Simulation summary

* orthorhombic LaYOs$_{2}$Ge$_{2}$Si$_{4}$ [Amm2, No. 38]: SevenNet-l3i5 (machine-learned potential) bulk modulus K 111 GPa
* orthorhombic Zr$_{5}$Sn intermetallic [Cmmm, No. 65]: PET-OMat-S (machine-learned potential) bulk modulus K 92 GPa
* tetragonal CaBeZn$_{2}$O$_{4}$ (calcium beryllium zinc oxide) [I$\bar{4}$2m, No. 121]: DFT-PBEsol bulk modulus K 107 GPa
* trigonal CaMgS$_{2}$O$_{8}$ [P$\bar{3}$m1, No. 164]: MACE-MPA-0 (machine-learned potential) bulk modulus K 69 GPa
* monoclinic Ba$_{5}$MgS$_{6}$ (barium magnesium sulfide) [C2/m, No. 12]: SevenNet-0 (machine-learned potential) bulk modulus K 42 GPa
* SrMn2Bi2 [P-3m1]: HISS (remark: not the ground state) bulk modulus K 40 GPa
* tetragonal TiPd$_{2}$Zn intermetallic [P4/mmm, No. 123]: DFT-PBEsol bulk modulus K 169 GPa
* cubic Y$_{3}$ZrO (yttrium zirconium oxide) [Pm$\bar{3}$m, No. 221]: DFT-PBEsol bulk modulus K 81 GPa
* tetragonal AgCoSe$_{2}$ (silver cobalt selenide) [I$\bar{4}$2d, No. 122]: MACE-MPA-0 (machine-learned potential) bulk modulus K 53 GPa
* tetragonal MgScNi intermetallic [I4mm, No. 107]: DFT-PBEsol bulk modulus K 67 GPa
* cubic FrCsAgGaCl$_{6}$ [F$\bar{4}$3m, No. 216]: DFT-PBEsol bulk modulus K 34 GPa
* rhombohedral tetraarsenic triselenide [R$\bar{3}$m, No. 166]: MACE-MPA-0+D3(BJ) (machine-learned potential) bulk modulus K 54 GPa